DFT results

RPBE//r²SCAN+rVV10 gives hydroxylated m-HfO2(-111) [2.3 terminal + 2.3 bridging OH nm⁻², 0.8 OH nm⁻² → F] (1.31 nm^2 surface supercell) a shift of the vacuum level from the unmodified surface (against the potential deep in the slab) of -0.05 eV.

rev-vdW-DF2//r²SCAN+rVV10 gives Si(111) terminated with 1 ML H (one per top Si atom) and loaded with 0.9 HF/nm² (1.15 nm^2 surface supercell) (remark: a rebuilt layer, which a real surface needn't reach; r2SCAN+rVV10 missed its lab check on level shifts) a shift of the vacuum level from the unmodified surface (against the potential deep in the slab) of 0.38 eV.

r²SCAN+rVV10 gives restructured a-Al2O3 with F after substituting 2 F for each of 2.7 O atoms per nm² (1.11 nm^2 surface supercell) (remark: one patch of a glass that a learned potential made) a shift of the vacuum level from the unmodified surface (against the potential deep in the slab) of 0.26 eV.